Formula  Space group  System  Theory  Remark  Substitution energy [eV]
Se₁₀Sn₂TiZr₂  P3m1  Sb dopant on a Sn site (Sb(Sn)) (site 1 of 2), substituted fraction x = 1/6  HSE06+D3(BJ)  doubtful: it includes the strain energy of another functional's geometry  1.1
Pt2BiSe3  R-3m  In substituting for Bi, 1 in 4  r2SCAN  doubtful: it includes the strain energy of another functional's geometry  -0.7
FePt₂Ti  P4/mmm  Ru dopant on a Fe site (Ru(Fe)), substituted fraction x = 1/8  r2SCAN+rVV10  doubtful  -0.2
C₂Ge₅Si₆Sn  R3m  Ga dopant on a Si site (Ga(Si)) (site 5 of 6), substituted fraction x = 1/18  mBEEF  doubtful: it includes the strain energy of another functional's geometry  0.5